Calculated properties

1. α-quartz GeO2 (P3121), Al on Ge's site next to Si on Ge's site, charge 0, spin 1/2, about C1 symmetry, nucleus: O with 1 Al at 1.72 Å and 1 Ge at 1.72 Å, 2.68 Å from the atom with the most spin: PBEsol on HSE06 geometries (remark: HSE06, which gave the structure, may spread the hole too far) a_iso(¹⁷O) -8.35 MHz, anisotropic part b of the ¹⁷O hyperfine interaction (A∥ = a_iso + 2b) -29.9 MHz, e²qQ/h for ¹⁷O -4.56 MHz, net spin within the atom's Voronoi cell 0.197 electrons
2. gas-phase dissociative electron attachment e⁻ + TeCl(OSiMe3) → Te(OSiMe3)⁻ + Cl: B2GP-PLYP-D3(BJ)//ωB97X-D3(BJ) (remark: not checked against measurements) thermodynamic threshold energy at 0 K 0.69 eV
3. the reaction AlH3(N(CH3)3)* → AlH3* + N(CH3)3* on Al/Rh-terminated RhAl(110) precovered with 15.8 Rh per nm², 1.01 nm² cell: r2SCAN+rVV10//rev-vdW-DF2 (remark: the same calculation in rev-vdW-DF2 missed its lab check on clean surfaces' barriers; only an estimate, as no saddle converged; the clean surface's value is doubtful) difference in gas-referenced transition-state energy between the covered and clean surfaces (covered − clean) 0.25 eV
4. NiAl (nickel monoaluminide) (Pm-3m), Cl atom adsorption on the (110) surface, unreconstructed, with the step along [1-11], on the vicinal (5 4 -1) surface with terraces 10.5 Å wide, one Cl per 9.9 Å of step: RPBE on rescaled PBEsol geometries (remark: the same calculation in r2SCAN+rVV10 missed its lab check) energetic preference for the best step site over the best terrace site (positive for accumulation at steps) 0.73 eV, change in step energy per unit length on moving Cl from the terrace to the step -72 meV/Å, log10 of the step-to-terrace site occupancy ratio (most stable site of each, dilute Boltzmann estimate at 25 °C) 12.4, log10 of the step-to-terrace site occupancy ratio (most stable site of each, dilute Boltzmann estimate at 200 °C) 7.8, log10 of the step-to-terrace site occupancy ratio (most stable site of each, dilute Boltzmann estimate at 400 °C) 5.5
5. amorphous phase of TiSi2O6, one CO molecule, at one cell's lowest site, centred 2.62 Å from the nearest atom of the undisturbed glass, closest contact C to Ti 2.60 Å: rev-vdW-DF2 on r2SCAN+rVV10 geometries (remark: not checked against measurements; a learned potential made the glass; bonds of the glass change; counted from a lower form of the glass) solution energy (relative to the free gas, negative if bound) -0.23 eV
6. O vacancy with added 2 F near the interface of HfO2/SiO2 on Si(001) (model 2), 0.0 Å into the Si from interface 1, the upper (001) face of Si against SiO2: DFT-HSE06 (remark: one site in one model; one charge is only metastable; this method missed its lab check) Fermi energy relative to the Si VBM at which charge states +2 and 0 are equally stable -0.19 eV, Fermi energy relative to the Si VBM at which charge states +1 and 0 are equally stable -0.82 eV
7. bare zinc-blende ZnS(110), etch step *ZnF + HF(g) → *ZnF-F + H (on 1 S) (HF splitting its H-F bond; once the site has reacted with 1 HF), 1.22 nm² cell: rev-vdW-DF2//r2SCAN+rVV10 (remark: not checked against measurements; a barrierless path may exist; a higher saddle may lie on the way; the saddle covers only a later part of the step) activation barrier relative to the adsorbed state 1.19 eV, energy of the transition state relative to the isolated reactants 0.06 eV, overall barrier (largest rise from any state to a later one) 1.19 eV
8. a-Ga-Zn-O (cation ratio Ga:Zn = 5:1), O atom (bonded to 2 Ga and 1 Zn; 2.88 Å from the defect) at an O vacancy (charge 0; the missing O was bonded to 3 Ga; nearest metals Ga at 1.5 Å, Ga at 1.7 Å, Ga at 2.9 Å, Ga at 3.0 Å and Zn at 3.5 Å): LAK on r2SCAN geometries (remark: such values missed their lab check; a learned potential made the glass) ¹⁷O quadrupole coupling constant (C_Q) 4.89 MHz